First-principles data

tetragonal MgHgTe₂ in #122, (110) slab, 11.4 Å thick layer; HISS (remark: doubtful: it includes the strain energy of another functional's geometry); specific surface energy: 0.3 J/m^2